First-principles data

When the (010) surface of InGaAlP3 (space group Cc) (17.8 Å film) is calculated with r2SCAN+D3(BJ), the E_surf is 1.08 J m⁻².
We ran SevenNet-l3i5 (machine-learned potential) on the (111) surface of Pt (space group Fm-3m) (9.0 Å film) and found that its E_surf is 1.31 J m⁻². As measured, Pt (Fm-3m) has a mean surface energy of 2.28 J/m² (polycrystal).
We ran TM on a (010)-oriented surface of YRh2Bi2 (space group Pmmn) (7.1 Å thick) (remark: doubtful: it includes the strain energy of another functional's geometry) and found that its E_surf is 1.05 J m⁻².
When a (001)-oriented surface of BaPdZn2 (space group Cmcm) (11.3 Å thick) is calculated with r2SCAN+SOC (remark: doubtful: it includes the strain energy of another functional's geometry), the E_surf is 0.74 J m⁻².